compound; system; theory; average distance from bismuth to the coordinated carboxyl oxygen [Å]; d_mean(Bi–OH_alc) [Å]; average Bi–OH₂ bond length [Å]; number of solute–outer water hydrogen bonds with the solute as donor; number of H-bonds accepted by the solute from the outer waters
aqueous [Bi(C6H6O7)(H2O)5]⁺; "dodecahedral, singlet, ligand bound by 1 alcohol OH and 2 carboxyl O, protonated at carboxyl O and coordinated alcohol O; ligand, in any protonation state: citrate"; B3LYP-D4/C-PCM with 12 explicit outer waters; 2.306; 2.569; 2.604; 10; 6